Simulation summary

We ran r2SCAN meta-GGA on Sr2YOsO6 (No. 14) and found that its mean local plus induced spin moment per Os atom is 2.89 μ_B. When CrMn2Rh (No. 123) is calculated with r2SCAN meta-GGA (remark: may be wrong, to judge by measurements), the mean local plus induced spin moment per Cr atom is 3.24 μ_B and the mean local plus induced spin moment per Mn atom is 4.12 μ_B. When BaNd2CoS5 (I4/mcm) is calculated with r2SCAN meta-GGA, the mean local plus induced spin moment per Co atom is 3 μ_B. When NiPO4 (No. 14) is calculated with r2SCAN+U, the mean local plus induced spin moment per Ni atom is 3 μ_B. When Rb2NaMoF6 (No. 225) is calculated with r2SCAN+U, the mean local plus induced spin moment per Mo atom is 3 μ_B. When Hg3MnTe4 (No. 215) is calculated with r2SCAN+rVV10, the mean local plus induced spin moment per Mn atom is 5 μ_B. When Cr2NiIr2 (No. 12) is calculated with r2SCAN meta-GGA, the mean local plus induced spin moment per Cr atom is 1.91 μ_B. When MnF3 (Pm-3m) is calculated with r2SCAN meta-GGA, the mean local plus induced spin moment per Mn atom is 3.99 μ_B. When RbNb3VCl11 (No. 62) is calculated with r2SCAN+U, the mean local plus induced spin moment per V atom is 2 μ_B. When Nb4FeP (No. 124) is calculated with r2SCAN meta-GGA, the mean local plus induced spin moment per Fe atom is 1.26 μ_B. We ran r2SCAN meta-GGA on RbCr3Se3 (No. 176) and found that its mean local plus induced spin moment per Cr atom is 3.5 μ_B. When KCu2HfBr8 (No. 2) is calculated with r2SCAN+U+rVV10, the mean local plus induced spin moment per Cu atom is 0.50 μ_B. When MnMoS4 (No. 187) is calculated with r2SCAN meta-GGA, the mean local plus induced spin moment per Mn atom is 2.48 μ_B. When KMnPaSe4 (No. 11) is calculated with r2SCAN+rVV10 (remark: Some of its fitted couplings may be false, so none of these values can be relied on), the mean local plus induced spin moment per Mn atom is 5 μ_B. We ran r2SCAN meta-GGA on Sc6FeTe2 (P-62m) and found that its mean local plus induced spin moment per Fe atom is 2.06 μ_B. We ran r2SCAN meta-GGA on Y3Sc2Ge3 (No. 193) and found that its mean local plus induced spin moment per Sc atom is 0.35 μ_B.